[DFT-r2SCAN] c-silicon, C_i–As_Si complex, charge +1, C1 symmetry, atom: the defect's C, with 3 Si as neighbours: largest eigenvalue of the on-site force-constant matrix (all other atoms held fixed) = 34.8 eV/Å², middle eigenvalue of the on-site force-constant matrix with all other atoms held fixed = 28.3 eV/Å², on-site force constant along the softest direction (all other atoms fixed) = 2.04 eV/Å²
[DFT-r2SCAN] monoclinic HfO2 in P21/c, C on O's site next to Nb on Hf's site, charge +2, at a 3-fold site of O, C1 symmetry, atom: the defect's C, with 1 O, 1 Nb and 1 Hf as neighbours: largest eigenvalue of the on-site force-constant matrix (all other atoms held fixed) = 29.7 eV/Å², middle eigenvalue of the on-site force-constant matrix with all other atoms held fixed = 18.1 eV/Å², on-site force constant along the softest direction (all other atoms fixed) = 6.78 eV/Å²
[DFT-r2SCAN] alpha-quartz silica in P3221, H_i–S_O complex, charge -1, C1 symmetry, atom: the defect's H, with 1 Si as neighbours: largest eigenvalue of the on-site force-constant matrix (all other atoms held fixed) = 18.0 eV/Å², middle eigenvalue of the on-site force-constant matrix with all other atoms held fixed = 4.70 eV/Å², on-site force constant along the softest direction (all other atoms fixed) = 4.11 eV/Å², harmonic ZPE(H) − ZPE(D) = 78 meV
[DFT-r2SCAN] beta-silicon nitride, C_i, charge +2, Cs symmetry, atom: the defect's C, with 2 N and 2 Si as neighbours (remark: the structure may be metastable in r2SCAN): largest eigenvalue of the on-site force-constant matrix (all other atoms held fixed) = 42.9 eV/Å², middle eigenvalue of the on-site force-constant matrix with all other atoms held fixed = 35.2 eV/Å², on-site force constant along the softest direction (all other atoms fixed) = 12.6 eV/Å²
[DFT-r2SCAN] 4H-silicon carbide, F_C–C_Si complex, 4H polytype, charge -1, Cs symmetry, atom: the defect's F, with 1 Si as neighbours: largest eigenvalue of the on-site force-constant matrix (all other atoms held fixed) = 29.2 eV/Å², middle eigenvalue of the on-site force-constant matrix with all other atoms held fixed = 7.27 eV/Å², on-site force constant along the softest direction (all other atoms fixed) = 2.45 eV/Å²
[DFT-r2SCAN] alpha-alumina in R-3c, V_Al–C_Al complex, charge -3, C3 symmetry, atom: the defect's C, with 3 O as neighbours: largest eigenvalue of the on-site force-constant matrix (all other atoms held fixed) = 43.2 eV/Å², middle eigenvalue of the on-site force-constant matrix with all other atoms held fixed = 43.0 eV/Å², on-site force constant along the softest direction (all other atoms fixed) = 19.3 eV/Å²